Simulation summary

When the tantalum vanadium carbide TaVC2 (space group #166) is calculated with DFT-r2SCAN, the magnetic moment is 0.00 μB/atom. When Mg2SeS (space group #115) is calculated with DFT-r2SCAN, the r2SCAN phonon thermal conductivity in the a direction at 300 K from Boltzmann transport theory is 22.05 W/(m K), the b-axis lattice thermal conductivity at 300 K from the Boltzmann transport equation with r2SCAN is 22.05 W/(m K), the c-axis κ_lat at 300 K from first-principles Boltzmann transport (r²SCAN) is 17.12 W/(m K), the phonon MFP at 50% of cumulative κ_L at 300 K from the Boltzmann transport equation with r2SCAN is 100.2 nm, the directionally averaged lattice thermal conductivity κ_l at 300 K for a monoisotopic composition (Peierls–Boltzmann equation, r2SCAN) is 21.84 W/(m K) and the relative weight of four-phonon processes in the scattering of heat-conducting phonons at 300 K (r2SCAN Boltzmann transport) is 10.4 %. We ran DFT-r2SCAN on Hf2N2Se (space group P-3m1) and found that its formation energy from the elements is -1.90 eV per atom. We ran r2SCANh on the lithium calcium aluminum nitride LiCaAlN2 (space group #14) and found that its atomic volume is 11.3 A^3/atom. We ran DFT-r2SCAN on the (20-21) surface of Ba2PdSn6 (space group P-3m1) and found that its γ_surf is 0.46 J m-2. When the manganese cobalt germanide MnCoGe (space group #186) is calculated with DFT-r2SCAN, the formation energy from the elements is -0.18 eV per atom. When Ti4Ge3Si (space group #11) is calculated with DFT-r2SCAN, the atomic volume is 15.6 A^3/atom. When the yttrium oxide YO (space group #166) is calculated with r2SCAN+rVV10, the density ρ is 4.86 g/cm³, the E_compound − E_competing phases is 86 meV atom⁻¹, the cohesive energy (E_coh) is 6.78 eV per atom and the DOS at E_F is 0.18 per eV per atom.